First-principles data

compound & symmetry & method & remark & result \\
\hline
triclinic Ni$_3$Fe$_3$Nb$_2$O$_{12}$ & P1, #1 & r2SCAN & - & maximum on-site magnetic moment 3.74 μB; net magnetization 0.45 T; energy gain of the FM state over the most stable alternative spin configuration -56 meV per magnetic atom \\
monoclinic Li$_2$FeF$_4$ & C2/m, #12 & r²SCAN+U & the magnetic order is undecided & maximum on-site magnetic moment 3.42 μB; net magnetization 0.62 T; energy gain of the FM state over the most stable alternative spin configuration 0.0 meV per magnetic atom \\
tetragonal MnCoNiAs & P4/nmm, #129 & PBE & - & maximum on-site magnetic moment 3.38 μB; net magnetization 1.24 T; absolute spin polarisation at the Fermi level 15 %; energy gain of the FM state over the most stable alternative spin configuration 18 meV per magnetic atom \\
Mg2ReTcO6 & R3 & r2SCAN & - & maximum on-site magnetic moment 1.53 μB; net magnetization 0.00 T \\
KCrO2 & R-3m & r²SCAN+U+rVV10 & - & maximum on-site magnetic moment 2.46 μB; net magnetization 0.00 T; energy gain of the FM state over the most stable alternative spin configuration -5 meV per magnetic atom \\
Cr11WO18 & P3 & r²SCAN+U & - & maximum on-site magnetic moment 2.44 μB; net magnetization 0.00 T; energy gain of the FM state over the most stable alternative spin configuration -64 meV per magnetic atom \\
Na2NiF4 & Cmmm & r²SCAN+rVV10 & the magnetic order is undecided & maximum on-site magnetic moment 1.70 μB; net magnetization 0.25 T; energy gain of the FM state over the most stable alternative spin configuration 0.0 meV per magnetic atom \\
tetragonal V$_2$OBr$_2$ & I4/mmm, #139 & r²SCAN+U+rVV10 & - & maximum on-site magnetic moment 2.06 μB; net magnetization 0.00 T; energy gain of the FM state over the most stable alternative spin configuration -263 meV per magnetic atom \\
cubic Li$_6$FeCl$_8$ & Fm$\bar{3}$m, #225 & r²SCAN+U & - & maximum on-site magnetic moment 3.61 μB; net magnetization 0.00 T; energy gain of the FM state over the most stable alternative spin configuration -1 meV per magnetic atom \\
cubic Tm$_3$In & Pm$\bar{3}$m, #221 & r2SCAN & 4f moments left out & maximum on-site magnetic moment 0.32 μB; net magnetization 0.16 T; absolute spin polarisation at the Fermi level 48 %; energy gain of the FM state over the most stable alternative spin configuration 10 meV per magnetic atom \\
monoclinic Cu$_2$MgO$_4$ & C2/m, #12 & r2SCAN & - & maximum on-site magnetic moment 1.00 μB; net magnetization 0.00 T; energy gain of the FM state over the most stable alternative spin configuration -10 meV per magnetic atom \\
rhombohedral Li$_2$CrSe$_2$Br & R$\bar{3}$m, #166 & r²SCAN+rVV10 & the magnetic order is undecided & maximum on-site magnetic moment 2.94 μB; net magnetization 0.31 T; energy gain of the FM state over the most stable alternative spin configuration 0.0 meV per magnetic atom \\
orthorhombic Rb$_2$FeO$_3$ & Ama2, #40 & r²SCAN+U & - & maximum on-site magnetic moment 3.06 μB; net magnetization 0.00 T; energy gain of the FM state over the most stable alternative spin configuration -116 meV per magnetic atom \\
tetragonal Y$_2$Mn$_2$AsPO$_2$ & P4mm, #99 & r2SCAN & - & maximum on-site magnetic moment 3.66 μB; net magnetization 0.00 T; energy gain of the FM state over the most stable alternative spin configuration -510 meV per magnetic atom \\
tetragonal Ce$_3$Co$_2$B$_2$N$_3$ & I4/mmm, #139 & r2SCAN & - & maximum on-site magnetic moment 0.60 μB; net magnetization 0.19 T; absolute spin polarisation at the Fermi level 67 %; energy gain of the FM state over the most stable alternative spin configuration 11 meV per magnetic atom \\
tetragonal RbAgNi$_2$F$_6$ & P4/mmm, #123 & r²SCAN+U & - & maximum on-site magnetic moment 1.74 μB; net magnetization 0.00 T; energy gain of the FM state over the most stable alternative spin configuration -70.6 meV per magnetic atom \\